| Crystal | Case | Functional | Remark | XPS chemical shift ΔEb of the O 1s level relative to its mean in the defect-free film [eV] |
|---|---|---|---|---|
| InGaZnO4 in a low-density amorphous state at 5.53 g/cm³ | O atom (neighbours Ga at 1.85 Å (which has 4 O), Zn at 1.92 Å (4 O), In at 2.14 Å (5 O), Zn at 2.42 Å (3 O); 2.54 Å from the defect) at an O vacancy (charge 0; the missing O was bonded to 1 Ga and 2 Zn; nearest metals Zn at 1.7 Å, Ga at 1.9 Å, Zn at 2.5 Å, Zn at 3.3 Å and Ga at 3.8 Å) | r²SCAN ΔSCF | not checked against measurements; a learned potential made the glass; it may ionize in a larger cell | 0.24 |